{"compound": "polar orthorhombic (Pca21) Hf₀.₅Zr₀.₅O₂ with Mg on 6.25% of the cation sites and W on 6.25% of the cation sites", "system": "stress-free, one quasi-random Hf14Zr14Mg2W2O64 cell, uniform polarization reversal with the polar and spacer layers swapping roles", "method": "r2SCAN", "remark": "not checked against measurements", "ΔE between final and initial polarization states, E_final − E_initial, with dopants kept on their original sites [meV per formula unit]": 4.3, "ferroelectric polarization P_s along c, half of the total reversal 2P_s [μC/cm2]": 50.4}
{"compound": "polar orthorhombic (Pca21) HfO2 with Y on 6.25% of the cation sites and V on 6.25% of the cation sites", "system": "stress-free, one quasi-random Hf28Y2V2O64 cell, uniform polarization reversal with the polar and spacer layers swapping roles", "method": "PBEsol", "remark": "not checked against measurements", "ΔE between final and initial polarization states, E_final − E_initial, with dopants kept on their original sites [meV per formula unit]": 0.8, "ferroelectric polarization P_s along c, half of the total reversal 2P_s [μC/cm2]": 47.5}
{"compound": "polar orthorhombic (Pca21) ZrO₂ with Si on 3.12% of the cation sites and Ce on 3.12% of the cation sites", "system": "stress-free, one quasi-random Zr30SiCeO64 cell, uniform polarization reversal through the tetragonal structure", "method": "r2SCAN", "remark": "not checked against measurements", "ΔE between final and initial polarization states, E_final − E_initial, with dopants kept on their original sites [meV per formula unit]": -12.8, "ferroelectric polarization P_s along c, half of the total reversal 2P_s [μC/cm2]": 39.0}
{"compound": "polar orthorhombic (Pca21) Hf0.5Zr0.5O2 with Lu on 6.25% of the cation sites and compensating vacancies on 1.56% of the O sites", "system": "(111) film at 0% biaxial strain, one quasi-random Hf15Zr15Lu2O63 cell, uniform polarization reversal through the tetragonal structure", "method": "r2SCAN", "remark": "not checked against measurements", "ΔE between final and initial polarization states, E_final − E_initial, with dopants kept on their original sites [meV per formula unit]": 10.8, "ferroelectric polarization P_s along c, half of the total reversal 2P_s [μC/cm2]": 47.8}
{"compound": "Ca-Ti co-doped wurtzite Al₀.₆₇Sc₀.₃₃N with 4.17% Ca and 4.17% Ti on the cation sites", "system": "stress-free, one quasi-random Al28Sc16Ti2Ca2N48 cell, uniform polarization reversal through the layered hexagonal structure", "method": "r²SCAN+rVV10", "remark": "not checked against measurements", "ΔE between final and initial polarization states, E_final − E_initial, with dopants kept on their original sites [meV per formula unit]": 13.6, "ferroelectric polarization P_s along c, half of the total reversal 2P_s [μC/cm2]": 106.2}
{"compound": "polar orthorhombic (Pca21) ZrO₂ with La on 6.25% of the cation sites and Ta on 6.25% of the cation sites", "system": "(001) film at +2% biaxial strain, one quasi-random Zr28La2Ta2O64 cell, uniform polarization reversal with the polar and spacer layers swapping roles", "method": "PBEsol", "remark": "not checked against measurements", "ΔE between final and initial polarization states, E_final − E_initial, with dopants kept on their original sites [meV per formula unit]": -3.9, "ferroelectric polarization P_s along c, half of the total reversal 2P_s [μC/cm2]": 43.6}
{"compound": "polar orthorhombic (Pca21) HfO₂ with Y on 6.25% of the cation sites and compensating vacancies on 1.56% of the O sites", "system": "(111) film at +2% biaxial strain, one quasi-random Hf30Y2O63 cell, uniform polarization reversal with the polar and spacer layers swapping roles", "method": "LDA", "remark": "not checked against measurements", "ΔE between final and initial polarization states, E_final − E_initial, with dopants kept on their original sites [meV per formula unit]": 12.0, "ferroelectric polarization P_s along c, half of the total reversal 2P_s [μC/cm2]": 45.8}
{"compound": "polar orthorhombic (Pca21) ZrO₂ with Y on 6.25% of the cation sites and H on 3.12% of the anion sites", "system": "stress-free, one quasi-random Zr30Y2O62H2 cell, uniform polarization reversal with the polar and spacer layers swapping roles", "method": "LDA", "remark": "not checked against measurements", "ΔE between final and initial polarization states, E_final − E_initial, with dopants kept on their original sites [meV per formula unit]": 24.9, "ferroelectric polarization P_s along c, half of the total reversal 2P_s [μC/cm2]": 53.3}
{"compound": "polar orthorhombic (Pca21) Hf₀.₅Zr₀.₅O₂ with Al on 3.12% of the cation sites and H on 1.56% of the anion sites", "system": "stress-free, one quasi-random Zr16Hf15AlO63H cell, uniform polarization reversal with the polar and spacer layers swapping roles", "method": "PBEsol", "remark": "not checked against measurements", "ΔE between final and initial polarization states, E_final − E_initial, with dopants kept on their original sites [meV per formula unit]": 16.1, "ferroelectric polarization P_s along c, half of the total reversal 2P_s [μC/cm2]": 51.8}
{"compound": "polar orthorhombic (Pca21) HfO₂ with La on 6.25% of the cation sites and compensating vacancies on 1.56% of the O sites", "system": "(111) film at 0% biaxial strain, one quasi-random Hf30La2O63 cell, uniform polarization reversal with the polar and spacer layers swapping roles", "method": "PBEsol", "remark": "not checked against measurements", "ΔE between final and initial polarization states, E_final − E_initial, with dopants kept on their original sites [meV per formula unit]": 27.6, "ferroelectric polarization P_s along c, half of the total reversal 2P_s [μC/cm2]": 47.4}
{"compound": "polar orthorhombic (Pca21) Hf₀.₅Zr₀.₅O₂ with Sr on 3.12% of the cation sites and compensating vacancies on 1.56% of the O sites", "system": "(111) film at +2% biaxial strain, one quasi-random Zr16Hf15SrO63 cell, uniform polarization reversal with the polar and spacer layers swapping roles", "method": "r2SCAN", "remark": "not checked against measurements", "ΔE between final and initial polarization states, E_final − E_initial, with dopants kept on their original sites [meV per formula unit]": 10.3, "ferroelectric polarization P_s along c, half of the total reversal 2P_s [μC/cm2]": 42.4}
{"compound": "polar o-ZrO₂ with 12.5% of the cations replaced by Ti", "system": "(111) film at +2% biaxial strain, one quasi-random Zr28Ti4O64 cell, uniform polarization reversal with the polar and spacer layers swapping roles", "method": "r²SCAN+rVV10", "remark": "not checked against measurements; the polar phase is strongly distorted", "ΔE between final and initial polarization states, E_final − E_initial, with dopants kept on their original sites [meV per formula unit]": -1.7, "ferroelectric polarization P_s along c, half of the total reversal 2P_s [μC/cm2]": 34.9, "spontaneous polarization P_s perpendicular to the film plane [μC/cm2]": 19.9}